* reaction Mo(C6H6)(CO)3(g) + 3/2 O2(g) → Mo(s) + C6H6(g) + 3 CO2(g): RPBE//rev-vdW-DF2 (remark: this method missed its lab check, putting depositions too far uphill) electronic reaction energy ΔE_r -7.30 eV, reaction free energy ΔG(T = 200 °C, p_i = 1 bar for each gas) -8.02 eV, reaction free energy ΔG(T = 300 °C, p_i = 1 bar for each gas) -8.17 eV, reaction free energy ΔG(T = 400 °C, p_i = 1 bar for each gas) -8.33 eV